Computed values

Al-Pb compound Al₃Pb [Pm3̄m, no. 221]
functional: LAK
remark: doubtful: the cell and its end members may not have kept one structure
energy of mixing from Pb and Al in the Fm-3m structure: 501.9 meV/atom